MoCl2* → MoCl* + Cl* on the Si-terminated tetragonal MoSi2(112) surface
functional: optB88-vdW//rev-vdW-DF2
remark: this method puts whole depositions too far uphill
reaction energy (each species adsorbed separately): -0.24 eV

InGaZnO4 in a low-density amorphous state at 5.53 g/cm³, H atom (neighbours Zn at 1.71 Å (which has 3 O), In at 2.15 Å (5 O); nearest O at 2.63 and 2.70 Å) at an O vacancy holding one H (charge -1; as H on metal; the missing O was bonded to 1 In, 1 Ga and 1 Zn; nearest metals Zn at 1.8 Å, In at 2.4 Å, Ga at 2.8 Å, In at 2.9 Å and Zn at 3.0 Å)
functional: r2SCAN
remark: such values missed their lab check, which had only other elements; a learned potential made the glass; metals trap two of the electrons, and in HSE06 such forms are almost never as stable as charge +1; includes a lasting rearrangement of the glass
quadrupole coupling C_Q of ²H: 0.049 MHz
field-gradient asymmetry η: 0.13

Mo in Im-3m, P trapped at a vacancy, P next to 14 Mo, including the vacancy's formation, P taken from PH3 with release of H2
functional: r2SCAN
remark: not checked against measurements
solution energy (without zero-point energy): 0.08 eV
solution energy (with zero-point energy): -0.13 eV

gas-phase ion-pair formation e⁻ + SiH3(CH2SiMe3) → SiH2(CH2SiMe3)⁺ (rearranged) + H⁻ + e⁻
functional: r2SCAN-D4//ωB97X-D3(BJ)
remark: not checked against measurements
thermochemical threshold energy at 0 K: 9.22 eV

the reaction HI* + Cl* → HCl* + I* on W(110)
functional: RPBE//rev-vdW-DF2
remark: not checked against measurements
reaction energy (each species adsorbed separately): -0.16 eV

Cu(111) with 1/4 ML of substitutional W in the topmost layer
functional: PBEsol
remark: the added element's arrangement is assumed
d-band centre of top-layer Cu relative to the Fermi level: -3.04 eV
d-band centre of top-layer W relative to the Fermi level: -0.66 eV

iPrOH adsorbed on TiN(111), with a full layer of O in the places of the next N, coverage 1.08 × 10¹⁴ cm⁻², molecular state
functional: r2SCAN+rVV10
remark: not checked against measurements; an idealized termination; a bond of the surface opens
adsorption energy (negative if bound): -0.65 eV

clean (100) face of silicon with p(2×2)-ordered buckled dimers, band of the N-C stretch of CH2 bonded to C and N (mixed with the N-C stretch of CH3 bonded to N; the higher in wavenumber of 2 such; 2 modes per cell) at the reacting site after the step Hf(NEtMe)4 → Hf(NEtMe)3* + NEtMe*, 1.2 nm² surface cell
functional: rev-vdW-DF2
remark: the product may have lower forms
mean length of the stretching bonds: 1.459 Å